First-principles data

Q: What does CCSD(T)//ωB97X-D3(BJ) give for the fragmentation of an isolated B(NH2)3 molecule into B(NH2)2⁻ and NH2 upon electron attachment (remark: not checked against measurements)?
A: The thermochemical threshold energy at 0 K is 5.17 eV.

Q: What does PBE0-D3(BJ)//ωB97X-D3(BJ) give for the electron-induced dipolar dissociation of gaseous MoCl2 into Cl⁻ and MoCl⁺ (remark: not checked against measurements)?
A: The thermochemical threshold energy at 0 K is 8.52 eV.

Q: What does PBE0-D3(BJ)//ωB97X-D3(BJ) give for the reaction MoO2Cl(NH2)(g) + e⁻ → MoO2(NH2)⁺(g) + Cl(g) + 2e⁻ (remark: not checked against measurements)?
A: The thermochemical threshold energy at 0 K is 12.81 eV.

Task: estimate the B2GP-PLYP-D3(BJ)//ωB97X-D3(BJ) result for the gas-phase dissociative ionization e⁻ + Mo(tBu)Cl5 → MoCl5⁺ + tBu + 2 e⁻ (remark: not checked against measurements; the neutral has a lower form).
Answer: thermochemical threshold energy at 0 K 9.38 eV

Q: What does PBE0-D3(BJ)//ωB97X-D3(BJ) give for the gas-phase ion-pair formation e⁻ + CH2SH → CH2⁺ + SH⁻ + e⁻ (parent molecule: sulfanylmethyl radical) (remark: not checked against measurements)?
A: The thermochemical threshold energy at 0 K is 12.16 eV.

Task: estimate the PBE0-D3(BJ)//ωB97X-D3(BJ) result for the electron-induced dipolar dissociation of gaseous SiFClI2 into I⁻ and SiFClI⁺ (remark: not checked against measurements).
Answer: thermochemical threshold energy at 0 K 8.00 eV

Q: What does B2GP-PLYP-D3(BJ)//ωB97X-D3(BJ) give for the SeF4⁻ + F dissociation channel of electron attachment to an isolated SeF5 molecule (remark: not checked against measurements)?
A: The thermochemical threshold energy at 0 K is -1.19 eV.

Task: estimate the B2GP-PLYP-D3(BJ)//ωB97X-D3(BJ) result for the fragmentation of an isolated Sn(OH)2 molecule into Sn(OH)⁻ and OH upon electron attachment (remark: not checked against measurements).
Answer: thermochemical threshold energy at 0 K 3.31 eV

Q: What does ωB97M-V//ωB97X-D3(BJ) give for the gas-phase dissociative ionization e⁻ + GeH2(OMe) → GeH2 + OCH3⁺ (rearranged) + 2 e⁻ (remark: not checked against measurements)?
A: The thermochemical threshold energy at 0 K is 9.69 eV.

Task: estimate the r²SCAN-D4//ωB97X-D3(BJ) result for the gas-phase ion-pair formation e⁻ + SnMe(OH)2 → SnMe(OH)⁺ + OH⁻ + e⁻ (remark: not checked against measurements).
Answer: thermochemical threshold energy at 0 K 8.97 eV

Task: estimate the B2GP-PLYP-D3(BJ)//ωB97X-D3(BJ) result for the reaction GaBrI(g) + e⁻ → GaI⁺(g) + Br(g) + 2e⁻ (remark: not checked against measurements).
Answer: thermochemical threshold energy at 0 K 10.69 eV

Task: estimate the CCSD(T)//ωB97X-D3(BJ) result for the gas-phase dissociative electron attachment e⁻ + GeH3Me → GeH2Me + H⁻ (remark: not checked against measurements).
Answer: thermochemical threshold energy at 0 K 2.91 eV

Task: estimate the r²SCAN-D4//ωB97X-D3(BJ) result for the gas-phase dissociative electron attachment e⁻ + GaMe(OSiH3) → GaMe + SiH3O⁻ (remark: not checked against measurements).
Answer: thermochemical threshold energy at 0 K 0.12 eV

Q: What does PBE0-D3(BJ)//ωB97X-D3(BJ) give for the gas-phase ion-pair formation e⁻ + GaCpMe → GaCp⁺ + CH3⁻ + e⁻ (remark: not checked against measurements)?
A: The thermochemical threshold energy at 0 K is 8.51 eV.

Task: estimate the r²SCAN-D4//ωB97X-D3(BJ) result for the AlF2 + Cl⁻ channel of DEA to gaseous AlF2Cl (remark: not checked against measurements).
Answer: thermochemical threshold energy at 0 K 1.33 eV

Q: What does B2GP-PLYP-D3(BJ)//ωB97X-D3(BJ) give for the gas-phase dissociative ionization e⁻ + GaMe(dmae) → Ga(dmae)⁺ + CH3 + 2 e⁻ (dmae: 2-dimethylaminoethoxo) (remark: not checked against measurements)?
A: The thermochemical threshold energy at 0 K is 8.51 eV.

Q: What does PBE0-D3(BJ)//ωB97X-D3(BJ) give for the gas-phase dissociative electron attachment e⁻ + AlMe2(tBu) → AlMe2⁻ + tBu (remark: not checked against measurements)?
A: The thermochemical threshold energy at 0 K is 1.95 eV.

Q: What does r²SCAN-D4//ωB97X-D3(BJ) give for the gas-phase dissociative ionization e⁻ + InCl2(dmae) → InCl2 + dmae⁺ (rearranged) + 2 e⁻ (dmae: 2-dimethylaminoethoxo) (remark: not checked against measurements)?
A: The thermochemical threshold energy at 0 K is 8.80 eV.

Task: estimate the CCSD(T)//ωB97X-D3(BJ) result for the gas-phase dissociative electron attachment e⁻ + PdBr → Pd + Br⁻ (remark: not checked against measurements).
Answer: thermochemical threshold energy at 0 K -0.85 eV

Q: What does r²SCAN-D4//ωB97X-D3(BJ) give for the fragmentation of an isolated BCl(OH2) molecule into BCl⁻ and H2O upon electron attachment (remark: not checked against measurements)?
A: The thermochemical threshold energy at 0 K is -0.08 eV.

Task: estimate the B2GP-PLYP-D3(BJ)//ωB97X-D3(BJ) result for the gas-phase dissociative electron attachment e⁻ + IrF(CO) → IrF⁻ + CO (remark: not checked against measurements).
Answer: thermochemical threshold energy at 0 K 1.21 eV

Task: estimate the CCSD(T)//ωB97X-D3(BJ) result for Cl⁺ fragment ion production via e⁻ + HfHCl → HfH + Cl⁺ + 2e⁻ in the gas phase (remark: not checked against measurements).
Answer: thermochemical threshold energy at 0 K 18.02 eV

Task: estimate the ωB97M-V//ωB97X-D3(BJ) result for I⁺ fragment ion production via e⁻ + CF3CH2I → CF3CH2 + I⁺ + 2e⁻ in the gas phase (parent molecule: 1,1,1-trifluoro-2-iodoethane).
Answer: thermochemical threshold energy at 0 K 12.59 eV

Q: What does B2GP-PLYP-D3(BJ)//ωB97X-D3(BJ) give for dissociative ionization of gaseous Ta(SH) by electron impact yielding Ta⁺ + SH + 2 e⁻ (remark: not checked against measurements; a ground state's spin is unsure; spin-contaminated; an atom's spin-orbit lowering may be too small)?
A: The thermochemical threshold energy at 0 K is 10.89 eV.